Simulation summary

Compound & Case & Theory & Remark & Result \\
\hline
anatase cell of 8 TiO2 units with 6 of its titanium atoms replaced by germanium & one SQS supercell relaxed to zero stress, C2/m symmetry & PBEsol & not checked against measurements & frequency of the lowest optical mode at Γ in the 24-atom cell without LO-TO splitting 83 cm^-1; highest zone-centre optical phonon frequency in the 24-atom cell without LO-TO splitting 814 cm^-1 \\
one Pd atom on free-standing pristine monolayer 1H-MoS2, at 6% biaxial tension & - & r²SCAN+rVV10 & this method missed its lab check & adsorption energy at the most stable site, relative to the isolated atom (positive = bound) 3.00 eV; energy at the penetration transition state, referenced to the free atom -0.78 eV; most favorable site energy measured from bulk palladium 1.44 eV; saddle-point energy for Pd permeation through the sheet, relative to bulk Pd 3.66 eV \\